Calculated properties

According to r²SCAN, from the elastic constants, Br6Li3Sc [#5] has a polycrystalline P-wave velocity V_P of 2.94 km/s, a shear-wave speed in the polycrystal of 1.72 km/s and a Debye characteristic temperature from elastic data of 190 K.
At the r²SCAN level, Ba2La2Se5 [#64] shows a magnetic moment of 0.00 μB/atom.
At the r²SCAN level, pyrite-type O2Rh shows an atomic volume of 9.5 Å3/atom.
According to r²SCAN, the (001) surface plane of MoSi2-type CuHf2 has a workfunction of 4.37 eV.
According to r²SCAN, NaIn [Fd-3m] has a formation energy of -0.26 eV atom⁻¹.
According to r²SCAN, L10 CuNi has an atomic volume of 10.9 Å3/atom.
At the phonons alone in r²SCAN, at 300 K level, rocksalt NTi [#225] shows a r2SCAN electron mean free path at 300 K, including any spin-orbit correction of 3.8 nm and a phonon-limited electrical resistivity at 300 K of 16.48 μΩ·cm. Experiment gives it a resistivity of 22 μΩ cm (298 K).
At the r²SCAN, with independent particles level, Cu2HgS3SnTe [#8] shows a film extinction coefficient at 365 nm of 1.09 and an index of refraction of the film at 365 nm of 3.04.